DFT results

hydrogen substituting for oxygen (H_O) in amorphous InGaZnO4 generated with a cooling rate of 270 K/ps, mean over 4 sites with 1 In + 1 Ga + 2 Zn around the site, Fermi level at the conduction band minimum, against ½O2 and ½H2; HSE06 hybrid DFT (remark: a learned potential made the glass; not checked against measurements); E^f (q = +1) 3.50 eV
rs-MgO, monodomain R-3m phase under (111) epitaxial strain of -1%, referred to pseudocubic axes a ≤ b ≤ c, fixed-strain response at 0 K; DFT (PBEsol) (remark: not checked against measurements; r2SCAN+rVV10 misses the rise in permittivity seen in real (Be,Mg)O films); large-signal out-of-plane permittivity over ±1 MV/cm 9.66; out-of-plane ΔP at 1 MV/cm 0.77 μC/cm²; energy-storage density W at 1 MV/cm normal to the film 0.38 J/cm³
NClBr2 → NClBr + Br (gas phase); B2GP-PLYP-D3(BJ)//ωB97X-D3(BJ) (remark: not checked against measurements); bond dissociation energy at 0 K 1.08 eV
Al2O3/As-terminated GaAs(001), As atom (bonded to 1 Al at 2.41 Å and 2 Ga at 2.42 to 2.43 Å; 0.7 Å into the GaAs from the interface) in a stack; r²SCAN ΔSCF on HSE06 geometries (remark: atoms' shifts narrowly missed their lab check; one small model of the interface); As 3d chemical shift from the average binding energy in the bulk-like region of the GaAs -0.57 eV
graphite(0001) slab, one impact of a neutral 5 eV Ar atom, θ_i = 45° from the normal, impact parameters b_1 = 1.90 Å and b_2 = 1.47 Å (both top-layer C), T_s = 0 K, depth = 0 at the topmost host atom, negative above; r²SCAN molecular dynamics (remark: the total energy wasn't well conserved; one trajectory, not a mean); potential energy change at 1.3 fs -0.03 eV; potential energy change at 15.6 fs 0.08 eV; potential energy change at 28.6 fs 0.59 eV; potential energy change at 44.2 fs 1.56 eV; potential energy change at 49.4 fs 1.76 eV; potential energy change at 62.4 fs 1.80 eV
the reaction Al(Me-amd)(CH3)2* → Al(Me-amd)(CH3)* + CH3* on CoAl(110), Me-amd: N,N'-dimethylacetamidinate; non-spin-polarized r²SCAN+rVV10//rev-vdW-DF2 (remark: the same calculation in rev-vdW-DF2 missed its lab check; these minima needn't be the lowest); E_a,fwd (from the adjacent pre-TS minimum) 0.388 eV; E_a,rev from the local minimum directly following the TS 0.650 eV
(10-10) slab in vacuum with 6 cation layers cleaved from bulk wurtzite AlN (space group P6_3mc), 3×2 surface cell, no adsorbates; r²SCAN+rVV10 (remark: not checked against measurements); surface stress σ_s parallel to the 9.30 Å side of the cell (+ tensile, − compressive) -2.75 N/m; surface stress perpendicular to the 9.30 Å cell edge (tensile positive) -1.04 N/m; shear surface stress abs(f_12) (axis 1 along the 9.30 Å lattice vector) 0.00 N/m
amorphous oxide with a metal composition of In:Ga:Zn = 2:3:1, Ga atom (bonded to 4 O; to 5 O without the defect; 2.25 Å from the defect) at an O vacancy (charge 0; the missing O was bonded to 1 In and 3 Ga; nearest metals In at 1.8 Å, Ga at 2.0 Å, Ga at 2.3 Å, Ga at 2.3 Å and Zn at 3.5 Å); LAK on r²SCAN geometries (remark: such values missed their lab check; a learned potential made the glass); NQCC C_Q for Ga-71 -14.3 MHz
isolated system of one neutral gallium atom and one neutral molybdenum atom, lowest state identified, negative values mean the molybdenum end is negative; scalar-relativistic r²SCAN; dipole moment at a separation of 0.7 Å 4.09 D; dipole moment at a separation of 0.8 Å 4.42 D; dipole moment at a separation of 0.9 Å 5.18 D; dipole moment at a separation of 1 Å 4.90 D; dipole moment at a separation of 1.1 Å 4.51 D; dipole moment at a separation of 1.2 Å 4.11 D
clean Pt(111), reaction Ru(tmm)(CO)3 → Ru(tmm)(CO)2* + CO* (Ru(tmm)(CO)3 = tricarbonyl(trimethylenemethane)ruthenium) at a full inhibitor layer of butanethiol (bound by BuSH → C4H9S* + ½ H2; 5.4 per nm²), less one molecule per cell,, 1.67 nm² of surface per supercell; optB88-vdW//r²SCAN+rVV10 (remark: not checked against measurements; a higher saddle may lie on the way; from a constrained structure, not a true saddle); apparent activation energy relative to the separated reactants -0.08 eV; E_a from the adsorbed state 0.72 eV; change in transition-state energy due to the inhibitor (inhibited − uninhibited, most favorable site on each) 2.95 eV
gas-phase dissociation ZnMe(NSi2H6) → Zn(NSi2H6) + CH3; ωB97M-V//ωB97X-D3(BJ) (remark: not checked against measurements); bond dissociation energy at 0 K 3.28 eV
TiAl (space group P4/mmm, No. 123), V_Al–N complex; RPBE on rescaled r²SCAN geometries (remark: not checked against measurements; run without spin, though r2SCAN would give the crystal moments); log10 of the vacancy-to-host-atom ratio at which half of the nitrogen is trapped at 100 °C -10.6; log10 of the vacancy-to-host-atom ratio at which half of the nitrogen is trapped at 400 °C -6.1; log10 of the vacancy-to-host-atom ratio at which half of the nitrogen is trapped at 800 °C -4.1
clean Ru(0001), reaction Hf(NMe2)4 → Hf(NMe2)3* + NMe2* (Hf(NMe2)4 = tetrakis(dimethylamido)hafnium) at a full inhibitor layer of 3-hexyne (bound by hexyne → C6H9* + ½ H2; 3.2 per nm²), 1.57 nm² of surface per supercell; r²SCAN+rVV10 (remark: not checked against measurements; from a constrained structure, not a true saddle); apparent activation energy relative to the separated reactants 2.53 eV; E_a from the adsorbed state 3.41 eV; change in transition-state energy due to the inhibitor (inhibited − uninhibited, most favorable site on each) 5.72 eV
SiO2 in the amorphous state, reaction Si-O + H2O → Si-OH + H-O of one molecule with one Si-O bond, at one 1.65 Å bond picked for a low product, with the attacked Si bonded to 4 O, and the leaving O to 2 Si at an angle of 157° to the bond, at the transition state; r²SCAN+rVV10 (remark: a learned potential made the glass); imaginary wavenumber ν̃‡ with the spectator glass atoms fixed 401 cm-1; internuclear distance r between the attacked silicon and the leaving oxygen 2.10 Å; internuclear distance r between the attacked silicon and the oxygen of the attacking molecule 1.77 Å; distance between the O of the molecule and the transferred H 1.05 Å; internuclear distance r from the migrating H to the leaving-group O 1.45 Å
CaPd2P2 (space group I4/mmm, No. 139), single-crystalline, specularity parameter p = 0, average over crystal orientations; r²SCAN + SOC + a Boltzmann size-effect model (remark: not checked against measurements; its bulk resistivity comes from a calculation that missed its lab check); ρ(295 K) of a square wire, w = h = 5 nm 54.9 μΩ cm; ρ(295 K) of a square wire, w = h = 10 nm 39.9 μΩ cm; ρ(295 K) of a square wire, w = h = 20 nm 32.2 μΩ cm; ρ(295 K) of a square wire, w = h = 50 nm 27.7 μΩ cm
w-CoO(0001) with a bridging OH density of 5.7 × 10¹⁴ cm⁻² (Co native oxide model), reaction MoCl5 → MoCl4* + Cl*, surface cell area 1.40 nm², p = 10 Pa; transition-state theory on rev-vdW-DF2//r²SCAN+rVV10 (remark: this method missed its lab check on sticking probabilities; a higher saddle may lie on the way; a lower path may exist; its electronic state is in doubt; other bonds change too; this method nearly closes the oxide's gap); log10 k_r (reverse reaction, k_r in s⁻¹) at 250 °C 10.6
nitrogen substituting for oxygen in amorphous indium gallium zinc oxide (In:Ga:Zn = 10:1:1), site: O, original coordination: 4 In (2.11, 2.18, 2.20, 2.44 Å); r2SCAN meta-GGA (remark: a learned potential made the glass; not checked against measurements, and a related check on crystals missed; one site in one model); (+1/-1) charge transition level above the VBM 0.90 eV
a free-standing (100) film of 6 cation layers cut from monoclinic (P21/c) HfO2, in-plane lattice relaxed, with areas as cut, bare; r²SCAN+rVV10 (remark: not checked against measurements); average bond distance in metal layer 1 counting inward from the surface (mean of top and bottom) 2.074 Å; average bond distance in metal layer 2 counting inward from the surface (mean of top and bottom) 2.120 Å; average bond distance in metal layer 3 counting inward from the surface (mean of top and bottom) 2.124 Å
Ir (space group Fm-3m, No. 225), freestanding (110) thin film (t = 0.68 nm), slab of 5 atomic layers, ordered O adlayer (9.5 atoms/nm²) on the top surface; RPBE on rescaled r²SCAN geometries (remark: this method missed its lab check on elements' work functions); electron work function W, mean of the top and bottom sides 5.88 eV
fluorite-type CoSi2, vacancy-assisted diffusion of substitutional Ru on Co sites, path: the lowest for long-range travel; r2SCAN meta-GGA (remark: a rival form or path lies close; not checked against measurements); pressure derivative of the migration barrier, dE_m/dP 5.6 Å3; dE_m/dε for in-plane biaxial strain, (001) plane (ε > 0 in tension, min. over orientations) -240 meV/%; highest slope of migration energy vs. tensile biaxial strain in the (001) plane among hop orientations 75 meV/%; minimum strain derivative of the migration barrier over orientations, uniaxial stress along [100] (tensile strain positive) -98 meV/%; max. dE_m/dε over orientations (uniaxial stress ∥ [100], tensile ε > 0) 99 meV/%
amorphous Ga-Zn-O with Ga:Zn = 1:1, O vacancy holding one H (charge 0; as H on metal; the missing O was bonded to 1 Ga and 2 Zn; nearest metals Ga at 1.6 Å, Zn at 1.7 Å, Zn at 2.3 Å, Ga at 3.2 Å and Ga at 3.4 Å); LAK on r²SCAN geometries (remark: not checked against measurements; a learned potential made the glass; this form is never the stable one in HSE06); rms width of the whole ESR spectrum from In, Ga and H hyperfine coupling 27.9 mT; second-moment width √M_2 of the full In, Ga and H ESR hyperfine envelope omitting the nucleus with the largest share of M_2 2.8 mT; spin delocalization (participation ratio, fraction of the ~160-atom cell) 0.043
NH2/NH-terminated β-Si3N4(0001) (6.0 NH2 nm⁻², 6.0 NH nm⁻²), band of the rock of NH2 bonded to two Si (one mode per cell) at the reacting site after the step N-H* + MoCl5 → N-MoCl4* + HCl, computational cell 1.5 nm² in area; rev-vdW-DF2 (remark: not checked against measurements; the product may have lower forms; less sure, as it couples to atoms that were held); IR intensity per cell with the field normal to the surface 3.3 km/mol
CHNH2* → CNH2* + H* on the Al-terminated θ-CuAl2(001) surface; optB88-vdW//rev-vdW-DF2 (remark: not checked against measurements); ΔE_r (each adsorbed species calculated separately) 1.22 eV
gas-phase fragmentation of the PFCl2⁻ anion to PFCl⁻ and atomic chlorine; ωB97M-V//ωB97X-D3(BJ) (remark: not checked against measurements); D(0 K) 3.37 eV
isolated system of one neutral boron atom and one neutral hafnium atom, lowest state identified, spin-unrestricted SCF; scalar-relativistic Hartree-Fock (remark: unlike r2SCAN's); number of spin-up minus spin-down electrons with the atoms 0.3 Å apart 3; number of spin-up minus spin-down electrons with the atoms 1.6 Å apart 3; number of spin-up minus spin-down electrons with the atoms 1.8 Å apart 5
amorphous In-Ga oxide (In:Ga = 1:1), O atom (neighbours Ga at 1.83 Å (which has 4 O), Ga at 1.83 Å (4 O), In at 2.27 Å (6 O)), defect-free, quenched sample 3, 1 eV broadening, energy scale calibrated to ZnO's measured peak; r²SCAN with a full core hole (remark: such values missed their lab check; a learned potential made the glass); X-ray absorption onset E_onset at the O K edge (0.25 Mb criterion) 532.11 eV; spectral centroid E_c of the oxygen K-edge absorption in the range 528 to 548 eV 538.64 eV; E_peak (O K-edge XAS, peak 1 of 3) 534.4 eV; O K-edge NEXAFS peak energy (2nd peak out of 3) 537.3 eV; energy position of peak 3 of 3 in the O K-edge absorption spectrum 540.0 eV
aqueous cleavage of the Zn-O bond of Zn(OH)(H2O)2-OIn(OH)2(H2O) (a cluster model of an oxide of In, Ga, Zn or Sn, such as IGZO or ITO) by HF with H3O⁺, pathway with the new ligand coordinating to the metal first, 3 additional explicit waters, preformed etchant complex at 1 mol/L; PBE0-D3(BJ)/SMD//B3LYP-D4 (remark: this method missed its lab check; the metal has fewer neighbors than in many solids, so may react far more easily than its film; the metal may hold too few waters; ωB97M-V's barriers on metals are below measured ones; forms with a further bridge, which can be much lower, were left out); Gibbs free energy barrier at 25 °C (largest rise from the reactants or any preceding minimum) 37.0 kJ/mol; log10(k_Eyring/s⁻¹) per bond at 25 °C with 1 mol/L pre-associated etchant 6.3
gas-phase dissociative ionization e⁻ + Mo(C4H6)(CO)3 → Mo(CO)3⁺ + 1,3-C4H6 + 2 e⁻, ligand: butadiene; r²SCAN-D4//ωB97X-D3(BJ) (remark: not checked against measurements); E_th (thermochemical, 0 K) 10.54 eV
stack of SiO2 on 3C-SiC(001), interface no. 1; TASK (remark: one small model of the interface; the same calculation in HSE06 missed its lab check); valence band offset (VBM of 3C-SiC less that of amorphous SiO2) 1.98 eV; conduction band offset (CBM of amorphous SiO2 less that of 3C-SiC) 4.53 eV
gaseous Si(NHSiMe3)⁺, singlet, cation of: (trimethylsilylamido)silicon; ωB97X-D3(BJ); ZPE correction 3.479 eV
MoSi2 (space group I4/mmm, No. 139), C11b-type, [111] tensile loading, transverse and shear stresses relaxed; RPBE; tensile Cauchy stress σ at a strain of 1% 4.33 GPa; tensile Cauchy stress σ at a strain of 2.5% 10.3 GPa; tensile Cauchy stress σ at a strain of 5% 18.5 GPa; tensile Cauchy stress σ at a strain of 7.5% 24.8 GPa; tensile Cauchy stress σ at a strain of 10% 29.6 GPa
amorphous oxide with a metal composition of In:Ga:Zn = 5:1:6, O atom (bonded to 1 In, 1 Ga and 1 Zn; 3.91 Å from the defect) at an O vacancy holding two H (charge +2; as one H on metal and a hydroxyl; the missing O was bonded to 2 In and 1 Ga; nearest metals Ga at 1.7 Å, In at 2.1 Å, Zn at 3.2 Å, In at 3.3 Å and Zn at 3.4 Å); HSE06 on r²SCAN geometries (remark: such values missed their lab check; a learned potential made the glass); ¹⁷O quadrupole coupling constant (C_Q) -4.88 MHz